[DFT-r2SCAN] Ta8NbMo2 (C2/m): C_abs/V of a small sphere in water (400–700 nm) = 14 μm²/μm³, C_abs/V of a small sphere in water (700–1350 nm) = 5.0 μm²/μm³